{"compound": "Hf₃CoRu₂", "space_group": "P4/mmm, tetragonal", "method": "r²SCAN", "N(EF) including spin-orbit coupling [per eV per atom]": 0.38, "cohesive energy per atom with spin-orbit coupling (SOC) [eV/atom]": 6.52}
{"compound": "RuRhPt", "space_group": "Pmmn, orthorhombic", "method": "r²SCAN", "N(EF) including spin-orbit coupling [per eV per atom]": 1.18, "cohesive energy per atom with spin-orbit coupling (SOC) [eV/atom]": 5.51}
{"compound": "TiNbVIr", "space_group": "F-43m", "method": "r²SCAN", "N(EF) including spin-orbit coupling [per eV per atom]": 0.60, "cohesive energy per atom with spin-orbit coupling (SOC) [eV/atom]": 6.02}
{"compound": "Pt₉Cu₂In", "space_group": "P4/mmm, tetragonal", "method": "r²SCAN", "N(EF) including spin-orbit coupling [per eV per atom]": 0.83}
{"compound": "LaPt₂In₂", "space_group": "I4/mmm, tetragonal", "method": "r²SCAN", "N(EF) including spin-orbit coupling [per eV per atom]": 0.66}
{"compound": "MnNi₁₅Sb₄", "space_group": "P4/mmm, tetragonal", "method": "r²SCAN", "N(EF) including spin-orbit coupling [per eV per atom]": 0.70}
{"compound": "Y₃CTe₂", "space_group": "Immm, orthorhombic", "method": "r2SCAN+rVV10", "N(EF) including spin-orbit coupling [per eV per atom]": 0.36}
{"compound": "Tl₃Cr₂VSe₆", "space_group": "C2/m, monoclinic", "method": "r²SCAN", "N(EF) including spin-orbit coupling [per eV per atom]": 0.26}
{"compound": "HfZr2Ni3PdAs4", "space_group": "Pm", "method": "r²SCAN", "N(EF) including spin-orbit coupling [per eV per atom]": 0.12}
{"compound": "Co₂VTe₃", "space_group": "P2₁/m, monoclinic", "method": "r2SCAN+rVV10", "N(EF) including spin-orbit coupling [per eV per atom]": 0.29}
{"compound": "TaNi₁₄In", "space_group": "P4/mmm, tetragonal", "method": "r²SCAN", "N(EF) including spin-orbit coupling [per eV per atom]": 1.00}
{"compound": "YPd₅Te", "space_group": "P4/mmm, tetragonal", "method": "r²SCAN", "N(EF) including spin-orbit coupling [per eV per atom]": 0.39}
{"compound": "In6GaBi2", "space_group": "C2/m", "method": "r2SCAN+rVV10", "N(EF) including spin-orbit coupling [per eV per atom]": 0.44}
{"compound": "La₂RhAuCd₄", "space_group": "Amm2, orthorhombic", "method": "r²SCAN", "N(EF) including spin-orbit coupling [per eV per atom]": 0.42}
{"compound": "Rb2YNp3O12", "space_group": "C2/m", "method": "r²SCAN", "N(EF) including spin-orbit coupling [per eV per atom]": 0.55}
{"compound": "PtGe (platinum monogermanide)", "space_group": "C2/m, monoclinic", "method": "r²SCAN", "N(EF) including spin-orbit coupling [per eV per atom]": 0.32}
{"compound": "NiRh₆Ir₂", "space_group": "P1̄, triclinic", "method": "r²SCAN", "N(EF) including spin-orbit coupling [per eV per atom]": 1.29, "cohesive energy per atom with spin-orbit coupling (SOC) [eV/atom]": 5.40}
{"compound": "TaNi2Pt6", "space_group": "C2/m", "method": "r²SCAN", "N(EF) including spin-orbit coupling [per eV per atom]": 0.84, "cohesive energy per atom with spin-orbit coupling (SOC) [eV/atom]": 5.64}
{"compound": "BaPtZn", "space_group": "Pnma, orthorhombic", "method": "r²SCAN", "N(EF) including spin-orbit coupling [per eV per atom]": 0.33}
{"compound": "KCuAm₂Se₄", "space_group": "Cmcm, orthorhombic", "method": "r2SCAN+rVV10", "N(EF) including spin-orbit coupling [per eV per atom]": 0.89}
{"compound": "SrPt₃In₃", "space_group": "Pmmn, orthorhombic", "method": "r²SCAN", "N(EF) including spin-orbit coupling [per eV per atom]": 0.46}
{"compound": "MnCo₂PtN", "space_group": "P4/mmm, tetragonal", "method": "r²SCAN", "N(EF) including spin-orbit coupling [per eV per atom]": 0.53, "cohesive energy per atom with spin-orbit coupling (SOC) [eV/atom]": 4.75}
{"compound": "NiPt₅", "space_group": "C2/m, monoclinic", "method": "r²SCAN", "N(EF) including spin-orbit coupling [per eV per atom]": 1.15, "cohesive energy per atom with spin-orbit coupling (SOC) [eV/atom]": 5.09}
{"compound": "TaMn3Pt12", "space_group": "P4/mmm", "method": "r²SCAN", "N(EF) including spin-orbit coupling [per eV per atom]": 0.64, "cohesive energy per atom with spin-orbit coupling (SOC) [eV/atom]": 5.51}